Computed values

KCaSb in P6₃/mmc, hexagonal, same cell size and shape as KSrSb by GGA-PBEsol → theoretical smallest direct gap 0.397 eV